Computed values

r2SCAN+U run on rhombohedral cesium neptunium iodide (CsNpI₆) (R3̄m) finished: sizes of spin moments (with spin-orbit coupling, Np) = 3.00 μB, sizes of spin moments (with spin-orbit coupling, I) = 0.11 μB
r²SCAN run on hexagonal uranium niobium boride (UNbB₄) (P6/mmm) finished: sizes of spin moments (with spin-orbit coupling, U) = 0.85 μB
r2SCAN+U run on cubic rubidium uranium niobium oxide (Rb₂UNbO₆) (Fm3̄m) finished: sizes of spin moments (with spin-orbit coupling, U) = 0.85 μB
r2SCAN+rVV10 run on triclinic barium osmium fluoride (BaOs₂F₁₂) (P1̄) finished: sizes of spin moments (with spin-orbit coupling, Os) = 1.29 μB